amorphous In-Ga-Zn-O (In:Ga:Zn = 3:2:1), 12 Zn atoms, defect-free, melt-quenched sample 7
functional: DFT-r2SCAN
remark: not checked against measurements; a learned potential made the glass
standard deviation over atoms of the initial-state Zn 1s shift: 0.35 eV
lowest initial-state Zn 1s binding-energy shift (relative to their mean): -0.58 eV
highest initial-state Zn 1s binding-energy shift (relative to their mean): 0.66 eV